First-principles data

We ran PBEsol on a single Rh adatom at an A step (with a square microfacet), with Ni in every second site of its edge, of Rh(111) (remark: the added element's arrangement is assumed) and found that its distance to the closest Rh atom at the foot of the step is 2.48 Å, its net Bader charge at the bottom of the step is -0.03 e and its unsigned Hirshfeld atomic spin moment at the foot of the step is 0.00 μ_B.
When a single Ru adatom on one layer of pseudomorphic Rh on Ru(0001) is calculated with r2SCAN+rVV10 (remark: the added element's arrangement is assumed), the distance to the closest Rh atom at the energetically most favorable site is 2.46 Å, the vertical distance above the outermost atom of the clean surface, at the minimum-energy site is 1.88 Å, the Bader charge at the most stable site is 0.24 e, the abs(ms) of the adatom from Hirshfeld partitioning, lowest-energy adsorption site is 2.50 μ_B and the hcp−fcc hollow-site energy difference is -0.123 eV.